compound	space group	case	method	calculated E_gap [eV]
Sn6SiGe3	Imm2	under 0.5 GPa pressure	DFT-r2SCAN	0.00
C6H5IN2	P-1	-	MGGAC	1.75
3R-Ta2CS2	R-3m	+1% biaxial strain in the (0001) plane	HISS	0.00
Mo2Re2S7Se	P3m1	under 2 GPa pressure	vdW-DF-cx	0.00